Simulation summary

When a cluster of 6 Mg atoms on a MoSe2 monolayer (no reaction with the surface) is calculated with HSE06+D3(BJ)//r²SCAN+rVV10 (remark: the same calculation in r2SCAN+rVV10 missed its lab check; a larger cell may hold a lower, longer shape; rests on an intact structure that is metastable against reacting with the surface), the energy change on going from the flat-lying to the heaped or upright form is 0.29 eV. When a 3-atom iron cluster supported on β-Si3N4(10-10) bearing 4.5 NH2 and 4.5 NH per square nanometre (no reaction with the surface) is calculated with rev-vdW-DF2 (remark: the same calculation in r2SCAN+rVV10 missed its lab check; may include a change of the surface itself; an atom lies within the surface; rests on an intact structure that is metastable against reacting with the surface; the flat form isn't level), the energy change on going from the flat-lying to the heaped or upright form is 0.14 eV. When a 3-atom Fe cluster on the bare NiAl(110) surface (no reaction with the surface) is calculated with r²SCAN+rVV10 (remark: this method missed its lab check; the heaped form may be barely stable, or a saddle), the energy change on going from the flat-lying to the heaped or upright form is 1.78 eV. When a 4-atom Au cluster on monolayer 1T-PtSe2 (unreacted with the surface) is calculated with HSE06+D3(BJ)//r²SCAN+rVV10 (remark: the same calculation in r2SCAN+rVV10 missed its lab check), the energy change on going from the flat-lying to the heaped or upright form is -0.34 eV. When 5-atom Mg cluster on α-SiO2(101) (cristobalite) with a surface F density of 4.9 nm⁻² (no reaction with the surface) is calculated with r²SCAN+rVV10 (remark: this method missed its lab check; the flat form may be barely stable, or a saddle; the flat form isn't level), the energy change on going from the flat-lying to the heaped or upright form is -0.72 eV. When a 3-atom Al cluster on the bare RuAl(110) surface (no reaction with the surface) is calculated with RPBE (remark: the same calculation in r2SCAN+rVV10 missed its lab check), the energy change on going from the flat-lying to the heaped or upright form is 1.46 eV. When a cluster of 6 Sb atoms on a MoTe2 monolayer (no reaction with the surface) is calculated with DFT (PBEsol) (remark: the same calculation in r2SCAN+rVV10 missed its lab check; the flat form isn't level), the energy change on going from the flat-lying to the heaped or upright form is -1.73 eV. We ran r²SCAN+rVV10 on Rh_5 on hydroxylated monoclinic HfO2(-111) (2.3 terminal, 2.3 bridging OH per nm²) (no reaction with the surface) (remark: this method missed its lab check) and found that its energy change on going from the flat-lying to the heaped or upright form is -0.53 eV. We ran HSE06+D3(BJ)//r²SCAN+rVV10 on a 2-atom Nb cluster on hydroxylated α-Al2O3(0001), with 15.3 bridging OH per nm² (no reaction with the surface) (remark: the same calculation in r2SCAN+rVV10 missed its lab check; may include a change of the surface itself; rests on an intact structure that is metastable against reacting with the surface) and found that its energy change on going from the flat-lying to the heaped or upright form is 0.39 eV. When Zn_4 cluster on an h-BN monolayer (no reaction with the surface) is calculated with r²SCAN+rVV10 (remark: this method missed its lab check), the energy change on going from the flat-lying to the heaped or upright form is -0.55 eV. When Pd4/MoS2 monolayer, freestanding, with 1 in 16 top S atoms vacant (no reaction with the surface) is calculated with HSE06+D3(BJ)//r²SCAN+rVV10 (remark: the same calculation in r2SCAN+rVV10 missed its lab check; the flat form isn't level), the energy change on going from the flat-lying to the heaped or upright form is 1.07 eV. When a 4-atom Zn cluster on the bare GaN(10-10) surface (no reaction with the surface) is calculated with HSE06+D3(BJ)//r²SCAN+rVV10 (remark: the same calculation in r2SCAN+rVV10 missed its lab check), the energy change on going from the flat-lying to the heaped or upright form is 0.93 eV. We ran DFT (PBEsol) on a 5-atom Mn cluster on the bare TaC(100) surface (no reaction with the surface) (remark: the same calculation in r2SCAN+rVV10 missed its lab check) and found that its energy change on going from the flat-lying to the heaped or upright form is -0.04 eV. We ran rev-vdW-DF2 on a 4-atom Zn nanocluster on the clean (10-10) face of wurtzite-type ZnO (no reaction with the surface) (remark: the same calculation in r2SCAN+rVV10 missed its lab check; the flat form isn't level) and found that its energy change on going from the flat-lying to the heaped or upright form is -0.22 eV. We ran DFT (PBEsol) on Pt_3 adsorbed on pristine rutile TiO2(110) (no reaction with the surface) (remark: the same calculation in r2SCAN+rVV10 missed its lab check; depends on the slab's thickness) and found that its energy change on going from the flat-lying to the heaped or upright form is -0.13 eV. We ran DFT (PBEsol) on a 4-atom Sn cluster on bare GaAs(110) (unreacted with the surface) (remark: the same calculation in r2SCAN+rVV10 missed its lab check; the flat form isn't level) and found that its energy change on going from the flat-lying to the heaped or upright form is 0.04 eV. We ran RPBE on a 4-atom In cluster on bare C54-TiSi2(001) (unreacted with the surface) (remark: the same calculation in r2SCAN+rVV10 missed its lab check; the thin slab distorts; the surface is metastable, as it has a lower form) and found that its energy change on going from the flat-lying to the heaped or upright form is 0.61 eV. When Mn_6 on O-terminated TiN(111), O filling every site of the next N layer (no reaction with the surface) is calculated with DFT (PBEsol) (remark: the same calculation in r2SCAN+rVV10 missed its lab check; a larger cell may hold a lower, longer shape; an idealized termination), the energy change on going from the flat-lying to the heaped or upright form is -0.28 eV. We ran r²SCAN+rVV10 on a 5-atom magnesium cluster supported on clean CoSi2(111) with Si-Co-Si trilayer termination (no reaction with the surface) (remark: this method missed its lab check; a larger cell may hold a lower, longer shape) and found that its energy change on going from the flat-lying to the heaped or upright form is 0.34 eV. When a 5-atom Mo cluster on bare α-MoO3(010) (unreacted with the surface) is calculated with rev-vdW-DF2 (remark: the same calculation in r2SCAN+rVV10 missed its lab check; an atom lies within the surface; a larger cell may hold a lower, longer shape), the energy change on going from the flat-lying to the heaped or upright form is -0.60 eV. We ran DFT (PBEsol) on a 3-atom Pt cluster on the bare TiC(100) surface (no reaction with the surface) (remark: the same calculation in r2SCAN+rVV10 missed its lab check) and found that its energy change on going from the flat-lying to the heaped or upright form is 1.10 eV. When a cluster of 3 Re atoms on Si(111) with each top Si atom bonded to one CH3 (no reaction with the surface) is calculated with r²SCAN+rVV10 (remark: this method missed its lab check; rests on an intact structure that is metastable against reacting with the surface; the flat form may be barely stable, or a saddle), the energy change on going from the flat-lying to the heaped or upright form is -0.48 eV. We ran DFT (PBEsol) on Nb_4 adsorbed on pristine β-Mo2N(001) (no reaction with the surface) (remark: the same calculation in r2SCAN+rVV10 missed its lab check) and found that its energy change on going from the flat-lying to the heaped or upright form is 2.36 eV. We ran DFT (PBEsol) on a 6-atom Sb cluster on Pt(111) (unreacted with the surface) (remark: the same calculation in r2SCAN+rVV10 missed its lab check; a larger cell may hold a lower, longer shape) and found that its energy change on going from the flat-lying to the heaped or upright form is 4.53 eV.